DFT results

At the DFT-r2SCAN level, Sc4Ir2Ga (R-3m) shows a mean interband ε2 from 800 to 2500 nm of 31.
At the DFT-r2SCAN level, monoclinic Au₃Pt₂Mg₄ (C2/m) shows a mean interband ε2 from 800 to 2500 nm of 37.
At the DFT-r2SCAN level, hexagonal Au₂Pd₃La₃ (P6̄2m) shows a mean interband ε2 from 800 to 2500 nm of 38.
According to DFT-r2SCAN, Y3Ru2Sn7 (Cmmm) has a mean interband ε2 from 800 to 2500 nm of 33.
At the DFT-r2SCAN level, HfZrAl2 (Amm2) shows a mean interband ε2 from 800 to 2500 nm of 21.
At the DFT-r2SCAN level, tetragonal In₂ZnAg₉ (P4/mmm) shows a mean interband ε2 from 800 to 2500 nm of 24.
According to r2SCAN+rVV10, monoclinic Cu₂Ba₃Sb₄ (C2/m) has a mean interband ε2 from 800 to 2500 nm of 7.3.
According to DFT-r2SCAN, rhombohedral Al₈ZrY₃ (R3m) has a mean interband ε2 from 800 to 2500 nm of 32.